First-principles data

With r²SCAN+rVV10, we obtain for Mn substituting for In in wolframite-type InVO4 (space group P2/c) (1 in 4) a total magnetization of the cell of 4 Bohr magnetons and a largest atomic spin magnetic moment of 3.396 Bohr magnetons. Calculations on phosphorus replacing oxygen (next to 2 Pb) in orthorhombic potassium metaplumbate (K2PbO3) (space group Cmc21) (1 in 18) with DD-RSH-CAM yield a total magnetization of the cell of 1 Bohr magnetons and a largest atomic spin magnetic moment of 0.390 Bohr magnetons. With HSE06, we obtain for lithium replacing mercury (site 2 of 2) in trigonal MgHg2ZnS4 (space group P3m1) (1 in 8) (remark: doubtful) a total magnetization of the cell of 0.000 Bohr magnetons and a largest atomic spin magnetic moment of 0.000 Bohr magnetons. Calculations on iron replacing nickel (site 3 of 3) in rhombohedral Ba6Ni5O15 (space group R32) (1 in 5) with PBEsol yield a total magnetization of the cell of 4 Bohr magnetons and a largest atomic spin magnetic moment of 1.600 Bohr magnetons.